Calculations on Ag$_{2}$YLaCa$_{2}$Te$_{6}$ (C2/m) with r²SCAN yield a mean interatomic distance between lanthanum and its 10 nearest neighbouring atoms of 3.414 Å and a mean interatomic distance between yttrium and its 10 nearest neighbouring atoms of 3.338 Å.